1. GaN (10-10) surface, bare before adsorption, with 12.2 × 10¹⁴ Cl atoms/cm² adsorbed, 0.99 nm² surface cell: r2SCAN+rVV10 (remark: a rebuilt layer, which a real surface needn't reach) E_VBM − E_vac for the upper half of the slab -7.12 eV, E_CBM − E_vac for the slab's top half -4.69 eV
2. 2.7 nm⁻² HF adsorbed on β-Si3N4(0001) with 6.0 nm⁻² OH and 6.0 nm⁻² NH, 1.50 nm² surface cell: HSE06//r2SCAN+rVV10 (remark: a rebuilt layer, which a real surface needn't reach; the starting surface has a lower form) E_VBM − E_vac for the upper half of the slab -6.08 eV, E_CBM − E_vac for the slab's top half -0.83 eV
3. HF/m-WO3(001) at a coverage of 1.8 HF per nm², starting from the clean surface, 1.08 nm² surface cell: r2SCAN+rVV10 E_VBM − E_vac for the upper half of the slab -8.36 eV, E_CBM − E_vac for the slab's top half -6.40 eV